DFT results

Within DFT-HSE06, Co2PtNi8(100) in C2/m, #12 (film thickness 18.4 Å) is found to have a density of electronic states g(E) within roughly 0.2 eV on either side of the Fermi level of 0.231 states/eV per atom, a spin polarisation near the Fermi level of -4.95 % and a highest spin moment of any atom of 2.353 μ_B.
A (100) film of Ca3Mg2Zn2 (around 11 Å in thickness, indices relative to the ordered structure's axes) was studied in DFT (LDA), where its density of electronic states g(E) within roughly 0.2 eV on either side of the Fermi level equals 0.872 states/eV per atom.